Calculated properties

TaSbO5 in I4mm by PBE => a 5.323 Å, c-axis lattice parameter 9.296 Å, ρ 4.825 g cm⁻³, avg. NN distance rNN 1.908 Å, shortest Ta–neighbor distance in the first coordination shell 1.869 Å, d_max from Ta to its first coordination shell 1.935 Å
B2 RuNb by RPBE => E_f -0.18 eV atom⁻¹
Sn2Zn3Ag3 in Pmm2, #25 by PBE => volume per atom 19.5 Å^3/atom
SnO, sheet, +2% uniaxial strain along a shortest lattice vector by PBEsol => electron affinity χ 2.53 eV
ordered Cd0.5Zn0.5O in P3m1, #156 by HSE03 => theoretical lowest direct bandgap 1.024 eV
YBe2N2Cl in P-6m2, #187, -0.8% biaxial strain parallel to (0001) by GW (G0W0 from PBE) => theoretical band gap 2.63 eV
NbSSe, sheet, biaxial in-plane strain ε = -1% by PBEsol (remark: doubtful) => workfunction 5.63 eV
PAsO4 in Pnma, #62, (100)-plane biaxial strain: -3%, cell clamped out of plane by LDA => harmonic mean of the directional hole effective masses 1.889 m_0, strain energy per atom 14.65 meV/atom, mean in-plane stress σ∥ (positive = tensile) -7.429 GPa
Sn5CdO6 in P4mm by r2SCAN+D3(BJ) => ρ 6.485 g cm⁻³, avg. NN distance rNN 2.203 Å, a 3.820 Å, c-axis lattice parameter 14.07 Å, ⟨d⟩ from the Cd site to its 4 NNs 2.202 Å
ordered Ba0.5Sr0.5TiO3 in P4mm, #99, +0.8% biaxial strain parallel to (001) by LDA+SOC => theoretical band gap 1.74 eV; vs experimental value: Ba0.5Sr0.5TiO3 (alloy, Pm-3m): optical gap 3.05 eV (film, spin-coated at 5500 rpm on Si(100), annealed 850 C, reflectance Tauc plot)
WVC2 in Pmm2 by PBEsol => E_f -0.16 eV atom⁻¹
Al2BiScO6 in P4/mmm, #123 by PBEsol (remark: doubtful) => harmonic mean of the directional hole effective masses 1.009 m_0
SnSSe in Pc, #7 by PBE+D3 (remark: doubtful: it relaxed to a cell whose proportions differ from the given one's by over 8%) => E_f -0.31 eV atom⁻¹
Te in C2/m by optB88-vdW (remark: doubtful: the k-mesh, or the interpolation on it, may be too coarse) => density of electronic states g(E) within roughly 0.2 eV on either side of the Fermi level 0.417 states/eV per atom, mean Fermi speed 6.938 10⁵ m/s
ordered Sc0.5Al0.5N in R-3m, #166 by vdW-DF-cx => harmonic mean of the directional hole effective masses 0.493 m_0
CrInF5 in Cmcm, #63 by r2SCAN => largest atomic spin magnetic moment 3.780 μ_B
ordered Mg0.125Zn0.875O in Cm, #8, +1% strain applied along the [100] axis by PBE+D3(BJ) => harmonic mean of the directional hole effective masses 0.598 m_0, strain energy per atom 0.411 meV/atom, σ (uniaxial, tension positive) 1.166 GPa
Zr2PbBaO6 in Pmm2, #25 by HSE06@PBE => theoretical lowest direct bandgap 4.963 eV
MnCuSb in I-4m2, #119 by PBE => density of electronic states g(E) within roughly 0.4 eV on either side of the Fermi level 0.397 states/eV per atom, largest atomic spin magnetic moment 3.830 μ_B; vs experimental value: MnCuSb (cubic, F-43m): ordered moment 3.9 μB (for Mn, 4.2 K)
NiPdSi2 in P2_1/m, #11 by LDA => E_f -0.58 eV atom⁻¹
NaO in P42/mmc by PBE => theoretical band gap 0.00 eV
Sb2Te3 in R-3m, #166 by vdW-DF-cx => frequency of the lowest Γ-point optical mode (negative values denote imaginary frequencies) 48.85 cm-1
Ge3Si3N8 in P-6, +2.4% biaxial strain in the (0001) plane by PET-OMat-S (machine-learned potential) => strain energy per atom 18.11 meV/atom, mean in-plane stress σ∥ (positive = tensile) 10.13 GPa
Zn2LiO3 in C2/c, #15 by r2SCAN => shortest Li–neighbor distance in the first coordination shell 2.100 Å, d_max from Li to its first coordination shell 2.137 Å